Ca<sub>2</sub>Pt<sub>4</sub>AgGa<sub>3</sub> [P-4m2], neutral gallium vacancy (8-fold site), 30-atom supercell, elemental reference states / DFT (r2SCAN) / formation energy: 1.49 eV
HfRuSb [F-43m], neutral Hf-on-Sb antisite, 24-atom cell, from the pure elements / PET-OMat-S (machine-learned potential) / formation energy: 0.34 eV
Sr<sub>2</sub>CaCu<sub>2</sub> [P4/mbm], neutral boron interstitial, 30-atom supercell, elemental reference states / SOGGA (remark: doubtful: it includes the strain energy of another functional's geometry) / formation energy: 1.00 eV
V<sub>12</sub>AuGa<sub>3</sub> [Pmmm], neutral gallium vacancy (site 2 of 2), 32-atom supercell, elemental reference states / r2SCAN+SOC (remark: doubtful: it includes the strain energy of another functional's geometry) / formation energy: 4.03 eV
ordered Mg<sub>0.2</sub>Cd<sub>0.4</sub>Hg<sub>0.4</sub>Te [Cm], neutral mercury vacancy (site 1 of 2), 30-atom supercell, elemental reference states / PET-OMat-S (machine-learned potential) / formation energy: 1.72 eV
Mg<sub>2</sub>Ni<sub>3</sub>B [R-3m], neutral magnesium-on-nickel antisite, 24-atom supercell, elemental reference states / hybrid DFT (HSE06) (remark: doubtful: it includes the strain energy of another functional's geometry) / formation energy: 1.29 eV
HfNb<sub>2</sub>VN<sub>4</sub> [P3m1], neutral interstitial nitrogen, 32-atom supercell, elemental reference states / LAK (remark: doubtful: it includes the strain energy of another functional's geometry) / formation energy: 5.35 eV
TaMoIr<sub>2</sub>Co<sub>4</sub> [Amm2], neutral iridium-on-molybdenum antisite, 32-atom supercell, elemental reference states / PET-OMat-S (machine-learned potential) / formation energy: 0.98 eV
TiPt<sub>4</sub>Se<sub>10</sub> [P-3m1], neutral selenium-on-platinum antisite (site 2 of 2), 45-atom supercell, elemental reference states / rVV10 / formation energy: 1.57 eV
AgNi<sub>2</sub>GaF<sub>8</sub> [Cmmm], neutral fluorine vacancy (4-fold site), 24-atom supercell, elemental reference states / DFT (LDA) (remark: doubtful: it includes the strain energy of another functional's geometry) / formation energy: 3.28 eV
In8P3As5 [P3m1], neutral As vacancy (site 2 of 5), 48-atom cell, from the pure elements / SevenNet-0 (machine-learned potential) / formation energy: 1.41 eV
Sc<sub>10</sub>Ge<sub>3</sub>Te<sub>3</sub> [P-62m], neutral scandium vacancy (next to 2 Ge, 10 Sc and 3 Te), 32-atom supercell, elemental reference states / hybrid DFT (HSE06) (remark: doubtful: it includes the strain energy of another functional's geometry) / formation energy: 1.70 eV
Si<sub>2</sub>CGe [Pmc2<sub>1</sub>], neutral silicon vacancy (site 2 of 4), 32-atom supercell, elemental reference states / GAM (remark: doubtful: it includes the strain energy of another functional's geometry) / formation energy: 0.80 eV
La<sub>5</sub>AgS<sub>8</sub> [I-4], neutral sulfur vacancy (site 2 of 2), 28-atom supercell, elemental reference states / BLYP (remark: doubtful: it includes the strain energy of another functional's geometry) / formation energy: 2.56 eV
HfAgZn [I4mm], neutral zinc vacancy, 27-atom supercell, elemental reference states / PET-OMat-S (machine-learned potential) / formation energy: 1.53 eV
ordered Hf<sub>0.25</sub>Zr<sub>0.5</sub>Ti<sub>0.25</sub>N [I-4m2], neutral nitrogen vacancy (next to 2 Hf, 1 Ti and 3 Zr), 32-atom supercell, elemental reference states / BEEF-vdW / formation energy: 3.07 eV